| Formula | Space group | Theory | Result |
|---|---|---|---|
| tetragonal GeO₂ | - | the study of doping limits (r2SCAN, against HSE06's band edges) | VBM-referenced Fermi energy at the hole-doping limit 0.51 eV |
| LaNdTe3 | Pnma | the study of doping limits (r2SCAN+rVV10, against HSE06's band edges) | VBM-referenced Fermi energy at the hole-doping limit -0.46 eV; n-type Fermi-level pinning position below the conduction band edge -1.35 eV; min(n-type doping limit below CBM, p-type doping limit above VBM) -1.35 eV |